Simulation summary

1. bare silicon (001) wafer surface, 2×1 reconstructed, reaction BH3(g) → BH2* + H* (dissociative adsorption) at the two atoms of one dimer (bare Ge and bare Ge), periodic surface cell, 2.36 nm²: HSE06-D3(BJ)//r2SCAN+rVV10 (remark: r2SCAN+rVV10 missed its lab check on barriers) forward reaction barrier from the adsorbed state 0.10 eV, ETS relative to separated reactants -1.39 eV, reverse activation energy 0.12 eV
2. polar o-ZrO₂ co-doped with cation-site Y (3.12%) and anion-site F (1.56%), cell and ions relaxed to zero stress, single Zr₃₁YO₆₃F SQS cell: r2SCAN+rVV10 mean net Bader charge of Y 2.26 e, mean net Bader charge of Zr 2.69 e, mean net Bader charge of O -1.35 e, mean net Bader charge of F -0.82 e
3. protonolysis reaction SiH₂Cl₂(g) + HCl(g) → SiHCl₃(g) + H₂(g): transition-state theory with Eckart tunneling on PW6B95-D3(BJ)//ωB97X-D3(BJ) (remark: the same calculation in ωB97M-V missed its lab check on rates) log₁₀ of the second-order rate constant (cm³ molecule⁻¹ s⁻¹) in the infinite-pressure limit at 100 °C -33.4, log₁₀ of the second-order rate constant (cm³ molecule⁻¹ s⁻¹) in the infinite-pressure limit at 200 °C -29.0, log₁₀ of the second-order rate constant (cm³ molecule⁻¹ s⁻¹) in the infinite-pressure limit at 300 °C -26.1, log₁₀ of the second-order rate constant (cm³ molecule⁻¹ s⁻¹) in the infinite-pressure limit at 400 °C -24.1
4. Ga vacancy near the interface of Al2O3 on GaN(0001), 3.4 Å into the GaN from interface 1, the Ga face, (0001), of GaN against Al2O3, at a site bonded to 4 N, Fermi level at the VBM of GaN, against α-Ga: HSE06 (remark: one site in one model; not converged with the cell's size; a hybrid's energy for a metal is a doubtful reference; not checked against measurements) defect formation energy in charge state -3 12.74 eV
5. amorphous SiO2 with 4.1 OH per nm², reaction O-H* + AlMe2(OiPr) → O-AlMe2* + iPrOH (AlMe2(OiPr) = isopropoxodimethylaluminium), 1.45 nm² cell, gas at 10 Pa: transition-state theory on HSE06-D3(BJ)//r2SCAN+rVV10 (remark: r2SCAN+rVV10 missed its lab check on sticking probabilities; an upper limit; no saddle was found; one patch of a glass that a learned potential made; the slab has a lower form) log10 γ (γ = reaction probability per collision) at 250 °C 0.0
6. CaTiO₃ with the perovskite structure, (111) film at 0% biaxial strain, space group Pmn21, pseudocubic axes a ≤ b ≤ c: PBEsol (remark: the same calculation in PBEsol on the r2SCAN+rVV10 structure missed its lab check) high-frequency dielectric constant along a 6.26, high-frequency relative permittivity ε∞ in the b direction 6.20, clamped-ion dielectric constant in the c direction 6.20
7. BaBi₃ (space group #221), DFT-r2SCAN optimised crystal structure: r²SCAN (remark: without dispersion, so weakly bound layers or chains may lie too far apart; the lattice has imaginary phonons at 295 K in one or more functionals) ⟨vF⟩ 10.4 ×10⁵ m/s
8. SiH₃N(CH₃)₂* decomposition to N(CH₃)₂* + SiH₃* on an Si-terminated MnP-type RhSi(011) slab with axes labelled so that b < a < c: harmonic transition-state theory on optB88-vdW//rev-vdW-DF2 (remark: the same calculation in rev-vdW-DF2 missed its lab check on barriers; it probably has a faster way to split) log₁₀ of the forward rate constant kf (s⁻¹) at 200 °C 6.4, log₁₀ of the forward rate constant kf (s⁻¹) at 300 °C 7.6, log₁₀ of the forward rate constant kf (s⁻¹) at 400 °C 8.4, log10 of the reverse rate constant in s⁻¹ at 300 °C, per site at unit coverages 3.9, log10 of the reactive sticking coefficient at 300 °C 0.0
9. thermal ALD of NiSi2 on Si-terminated NiSi2(111) from Ni(CH2CHCH2)Cp, then SiHCl3, then H2, doses: 10 Pa for 2 s then 100 Pa for 10 s then 100 Pa for 10 s, with 5 s purges: a mean-field microkinetic model on rev-vdW-DF2 (worse than guessing on published processes) (remark: this model missed its lab check; growth from the precursor alone may be false; the model has no sink for the precursor's carbon, so any that stays limits growth; saturation is unsure, as dense layers rebuild the surface; self-limited growth, off the film's composition, with solid C favoured) net Ni growth per cycle at 400 °C 3.4 atoms/nm², net Si growth per cycle at 400 °C 1.6 atoms/nm²
10. the product complex of the gas-phase silylation Ir(C2H4)2Cp + SiH4 → Ir(C2H4)2(SiH3) + CpH, singlet: ωB97M-V//ωB97X-D3(BJ) (remark: not checked against measurements) H_rel (298 K, separated reactants as zero) -23.6 kJ/mol
11. Ir(111) under 1.5% of biaxial tension: r2SCAN+rVV10 (remark: the program warned about an electronic state) workfunction 5.58 eV
12. NF₃ adsorbed on amorphous Al₂O₃ with 7.2 F per nm², coverage 0.90 per nm², reacted: split into NO (with O from the surface, unbound) and 3 × F (on Al), 3 F-N bonds opened: r2SCAN+rVV10 (remark: not checked against measurements; one small patch, and a learned potential made the glass; the surface is metastable, as it has a lower form; other products may be lower) reactive adsorption energy from the gas (negative if exothermic) -4.83 eV